First-principles data

Task: estimate the ωB97M-V/SMD//B3LYP-D4 with no outer waters result for [Ce(OH)4(H2O)2] dissolved in water (S = 0 state in a distorted octahedral environment).
Answer: smallest Wiberg bond order among the Ce–OH bonds 0.96, largest Wiberg index between cerium and any coordinated OH⁻ 1.00 and Ce–O(water) Wiberg bond order 0.28